Calculated properties

a photodiode's simulation (drift-diffusion, with HSE06's gap and AMSET on r2SCAN's bands) gives PbBa₂O₃ (space group P2₁/c) (wavelength: 355, thickness: 2000, diameter: 50, bias: 3, gap: HSE06, bands: semilocal) a photodetector bandwidth of 0.48 GHz, a quantum efficiency η at λ = 355 nm of 76 %, an efficiency-bandwidth product of 0.36 GHz and a photodiode saturation current density of 199.6 A/cm².

a photodiode's simulation (drift-diffusion, with HSE06's gap and AMSET on r2SCAN's bands) gives lead(IV) sulfide (space group R3̄m) a photodetector bandwidth of 3.84 GHz, an efficiency-bandwidth product of 3.84 GHz, a photodiode saturation current density of 464.9 A/cm² and a quantum efficiency η at λ = 355 nm of 100 %.

a photodiode's simulation (drift-diffusion, with HSE06's gap and AMSET on r2SCAN's bands) gives AlNaP₂S₆ (space group P3̄1c) (wavelength: 213, thickness: 1000, diameter: 30, bias: 2, gap: HSE06, bands: semilocal) a photodetector bandwidth of 9.11 GHz, a quantum efficiency η at λ = 213 nm of 100 %, an efficiency-bandwidth product of 9.11 GHz and a photodiode saturation current density of 704.2 A/cm².

a photodiode's simulation (drift-diffusion, with HSE06's gap and AMSET on r2SCAN's bands) predicts that Ga₂CaI₆ (space group R3) has a photodetector bandwidth of 0.63 GHz, an efficiency-bandwidth product of 0.63 GHz, a photodiode saturation current density of 29.0 A/cm² and a quantum efficiency η at λ = 355 nm of 100 %.

a photodiode's simulation (drift-diffusion, with HSE06's gap and AMSET on r2SCAN's bands) gives Al₂Ba₃P₄ (space group C2/c) (wavelength: 355, thickness: 2000, diameter: 50, bias: 3, gap: HSE06, bands: semilocal) a photodetector bandwidth of 1.33 GHz, a quantum efficiency η at λ = 355 nm of 100 %, an efficiency-bandwidth product of 1.33 GHz and a photodiode saturation current density of 96.3 A/cm².

a photodiode's simulation (drift-diffusion, with HSE06's gap and carriers and r2SCAN+rVV10's spectrum) gives ZnHg₃S₄ (space group P4̄3m) (wavelength: 355, thickness: 2000, diameter: 50, bias: 3, gap: HSE06, bands: hse06) a photodetector bandwidth of 8.27 GHz, a quantum efficiency η at λ = 355 nm of 100 %, an efficiency-bandwidth product of 8.27 GHz and a photodiode saturation current density of 507.2 A/cm².

a photodiode's simulation (drift-diffusion from r2SCAN+rVV10 and HSE06, with an input set by hand) gives BaTe3 (space group P-421m) (wavelength: 980, thickness: 1500, diameter: 20, bias: 2, gap: HSE06, bands: hse06, hole mobility: 40) (remark: with an input set by hand; for evenly absorbed light, since the calculation absorbs none) a photodetector bandwidth of 2.08 GHz and a photodiode saturation current density of 683.6 A/cm².

a photodiode's simulation (drift-diffusion, with HSE06's gap and carriers and r2SCAN+rVV10's spectrum) predicts that HgAg₂GeSeS₃ (space group Pc) (wavelength: 940, thickness: 600, diameter: 5, bias: 1.2, gap: HSE06, bands: hse06) (remark: for evenly absorbed light, since the calculation absorbs none) has a photodetector bandwidth of 6.17 GHz and a photodiode saturation current density of 1950.6 A/cm².